hydroxylated alpha-Al₂O₃ (0001) surface with 15.3 bridging OH groups per square nanometre, reaction O-H* + SiCl4 → O-SiCl3* + HCl (first ligand exchange), 1.37 nm² slab cell | transition-state theory on RPBE//r²SCAN+rVV10 (remark: r2SCAN+rVV10 missed its lab check on barriers) | log10 of the rate of crossing the barrier in s⁻¹ (from the gas at 1 Torr, per free site, 100 °C) -18.4 | log10 of the rate of crossing the barrier in s⁻¹ (from the gas at 1 Torr, per free site, 200 °C) -14.2 | log10 of the rate of crossing the barrier in s⁻¹ (from the gas at 1 Torr, per free site, 300 °C) -11.5 | log10 of the rate of crossing the barrier in s⁻¹ (from the gas at 1 Torr, per free site, 400 °C) -9.5
aqueous [Hf(C10H12N2O8)(H2O)2], dodecahedral, singlet, ligand bound by 2 amine N and 4 carboxyl O; ligand, in any protonation state: ethylenediaminetetraacetate | B3LYP-D4/C-PCM with no outer waters | O-H bond length of the most positive H 0.972 Å | zero-point energy 758.1 kJ/mol | coordination number of Hf 8